Calculations on one Mn atom on free-standing monolayer 1T-SnS2 with one S vacancy in the upper face (where it lands from above) with r²SCAN+rVV10 yield a Bader partial charge of manganese of 1.04 e, an atomic moment of manganese by Hirshfeld analysis of 4.43 μB, a total magnetization of 5 μB, a shortest manganese–sulfur distance of 2.27 Å and a shortest manganese–tin distance of 2.67 Å. Calculations on one impact of a neutral 25 eV Cl atom on adsorbate-free monoclinic HfO2(-111) (incident along the normal, aimed at a point 0.1 Å from the highest Hf atom, on a line that passes 1.69 Å from O at the top and 0.10 Å from Hf 0.9 Å below the top, slab at 0 K, depths below the host's highest atom, negative above it) with r²SCAN molecular dynamics (remark: one trajectory, not a mean) yield a kinetic energy of the projectile at t = 0.8 fs of 25.10 eV, a kinetic energy of the projectile at t = 6.2 fs of 25.23 eV, a kinetic energy of the projectile at t = 11.5 fs of 25.56 eV, a kinetic energy of the projectile at t = 16.8 fs of 25.81 eV, a kinetic energy of the projectile at t = 22.3 fs of 21.11 eV and a kinetic energy of the projectile at t = 28.5 fs of 0.27 eV. With r²SCAN+rVV10, we obtain for tetragonal (P42/nmc) ZrO2:Er with Er at a cation-site fraction of 6.25% and compensating V_O at an O-site fraction of 1.56% (stress-free, one quasi-random Zr30Er2O63 cell) a density of 6.288 g cm⁻³ and an effective polar-mode frequency of 227 cm⁻¹. Calculations on a surface Ti atom (bonded to H and 8 Si, and to C and Al of the adsorbate; 0.1 Å above the adsorbate-free surface's top heavy atom) beside intact adsorbed AlEt3 on clean (001)-oriented C54 TiSi2 surface (coverage 0.64 per nm²) with RPBE ΔSCF on r²SCAN+rVV10 geometries (remark: its lab check passed, but had no case like this; the thin slab distorts; the surface is metastable, as it has a lower form; its calibration, in a metal, may not carry over) yield a Ti 2p3/2 core-level binding energy relative to E_F (calibrated against one experimental peak) of 454.05 eV.